| formula | case | method | remark | (d_1,2 − d_bulk)/d_bulk for cation planes numbered from the surface (mean over both sides of the slab) [%] | (d_2,3 − d_bulk)/d_bulk for cation planes numbered from the surface (mean over both sides of the slab) [%] | (d_3,4 − d_bulk)/d_bulk for cation planes numbered from the surface (mean over both sides of the slab) [%] | (d_4,5 − d_bulk)/d_bulk for cation planes numbered from the surface (mean over both sides of the slab) [%] |
|---|---|---|---|---|---|---|---|
| slab model of the orthorhombic Pca21 ZrO2 (110) surface (free-standing, 8 cation layers) | polar axis c, with 1 HCl taken up on each face per 37 Å² cell | r²SCAN+rVV10 | not checked against measurements | -7.8 | 3.3 | -1.9 | 1.2 |